DFT results

With PBEsol + harmonic transition-state theory on rescaled r2SCAN geometries and vibrations, we obtain for an extra Cl atom in amorphous Ti42C17N41 (mean over cells, no tunneling) (remark: not checked against measurements; the glass itself settled at a saddle, which makes this unsure; mostly host atoms move at a saddle, so the prefactor is poor; a site's energy may be too low, if the glass itself settled; a most stable site has a host atom moved to another place, and a lower one may have been missed; an unconverged hop may be higher; leaves out a cell with no converged saddle; for H in metallic glasses such barriers are mostly above the measured ones; a learned potential made the glass; may be off by several orders of magnitude) a diffusion coefficient at 25 °C as log₁₀(D/(m²/s)) of -76.2, a diffusion coefficient at 100 °C as log₁₀(D/(m²/s)) of -62.3 and a diffusion coefficient at 400 °C as log₁₀(D/(m²/s)) of -37.8.